r²SCAN with HSE06 band edges predicts that a H interstitial in FO17Pr5Se3Si2 in P-1, no. 2 (remark: 4f levels left out) has a charge-state transition level (1+/0) referenced to the VBM of 3.55 eV, a charge-state transition level (1+/0) under the CBM of 2.03 eV, a charge-state transition level (0/1-) referenced to the VBM of 3.58 eV and a charge-state transition level (0/1-) under the CBM of 2.00 eV.